Simulation summary

formula  space group  system  functional  remark  result
pseudomorphic Co on Mo(110)  -  1 monolayer  r2SCAN+rVV10  -  work function 4.30 eV; shortest distance from the first layer to substrate Mo 2.51 Å; Bader charge per atom of the first layer -0.15 e; magnitude of the top layer's Hirshfeld spin moment per atom 1.79 μB; top layer's d-band centre relative to the Fermi level -1.46 eV
Ir  Fm3̄m  unsupported Ø 0.44 nm nanowire with [111] axial orientation, made, 7 atoms per period  PBEsol on rescaled r2SCAN geometries  this method missed its lab check on elements' work functions; counted from a Fermi level inside its gap  work function 4.95 eV
pseudomorphic Ir/V(100)  -  coverage of 1 monolayer  r2SCAN+rVV10  the slab's magnetism may be an artefact  work function 4.63 eV; shortest distance from the first layer to substrate V 2.48 Å; Bader charge per atom of the first layer -0.95 e; magnitude of the top layer's Hirshfeld spin moment per atom 0.00 μB; top layer's d-band centre relative to the Fermi level -2.30 eV
adlayer of NiCp on Ni(111)  -  lateral cell area: 0.85 nm²  rev-vdW-DF2  -  work function (4.7 per nm²) 4.22 eV; mean Bader charge per adsorbate (4.7 per nm²) -0.14 e
TiN  Fm3̄m  unsupported 0.64-nm-thick nanosheet with (100) faces, made, slab of 3 atomic layers, ordered H adlayer (5.6 atoms/nm²) on the top surface  RPBE on rescaled r2SCAN geometries  this method missed its lab check on elements' work functions  work function (mean of the top and bottom faces) 3.99 eV
pseudomorphic Nb/Zr(0001)  -  3 atomic layers  r2SCAN+rVV10  the slab's magnetism may be an artefact  work function 4.22 eV; shortest distance from the first layer to substrate Zr 2.86 Å; magnitude of the top layer's Hirshfeld spin moment per atom 0.76 μB; top layer's d-band centre relative to the Fermi level 0.86 eV
initially bare Al(111), after adsorbing 1.2 Br per nm²  -  0.83 nm² cell  RPBE//r2SCAN+rVV10  r2SCAN+rVV10 missed its lab check on level shifts  work function 4.63 eV; change in work function from the unmodified surface 0.61 eV
NO* adlayer on hexagonal MoSi₂(101̄1) (Si termination)  -  lateral cell area: 1.07 nm²  rev-vdW-DF2  the surface itself rearranges; at best metastable in rev-vdW-DF2; a structure isn't fully relaxed  work function (10.3 per nm²) 6.67 eV; mean Bader charge per adsorbate (10.3 per nm²) -1.75 e